Q: What does r²SCAN give for CuReO4 in Pnma?
A: The formation energy from the elements is -1.43 eV per atom.

Q: What does r²SCAN give for NaBiS2 in No. 227?
A: The formation energy from the elements is -0.88 eV per atom.

Q: What does r2SCAN+rVV10 give for GdAg14Cd6GaSn6Te14Se14 in No. 1?
A: The formation energy from the elements is -0.34 eV per atom.

When Mn3(PO4)2 (phase not stated) is measured, the formation enthalpy is -756 kcal/mol (298 K).
Task: estimate the r2SCAN+U result for Mn3(PO4)2 in No. 14.
Answer: formation energy from the elements -2.43 eV per atom

Q: What does r²SCAN give for GdSn2TaV8O28 in No. 14?
A: The formation energy from the elements is -2.55 eV per atom.

Q: What does r²SCAN give for Al2(AsO4)(PO4) in No. 154?
A: The formation energy from the elements is -2.52 eV per atom.

Measurements on Na2SO4 (thenardite, Fddd) find a formation enthalpy of -1387 kJ/mol.
Q: What does r²SCAN give for Na2SO4 in Fddd?
A: The formation energy from the elements is -1.97 eV per atom.

Q: What does r²SCAN give for Sr2(AsO4)Cl in P21/c?
A: The formation energy from the elements is -2.50 eV per atom.

Task: estimate the r²SCAN result for Zr9Ga2C6 in P2/m.
Answer: formation energy from the elements -0.89 eV per atom

Q: What does r²SCAN give for CaYPd6 in No. 225?
A: The formation energy from the elements is -0.69 eV per atom.

Experimentally, P2O5 (Fdd2) has a formation enthalpy of -3096 kJ/mol for P4O10 (orthorhombic, 298 K).
Task: estimate the r²SCAN result for P2O5 in No. 43.
Answer: formation energy from the elements -2.11 eV per atom

Task: estimate the r²SCAN result for Cu2AuBeZn in No. 107.
Answer: formation energy from the elements -0.10 eV per atom

Q: What does r²SCAN give for CaZn3Ti4O12 in No. 204?
A: The formation energy from the elements is -2.83 eV per atom.

Task: estimate the r2SCAN+U result for CoTi2O2(PO4)2 in P21/c.
Answer: formation energy from the elements -2.72 eV per atom

Task: estimate the r2SCAN+U result for CsKMnAs2O6 in No. 4.
Answer: formation energy from the elements -1.83 eV per atom

Q: What does r²SCAN give for Nb3Mo2Si3C in No. 193?
A: The formation energy from the elements is -0.62 eV per atom.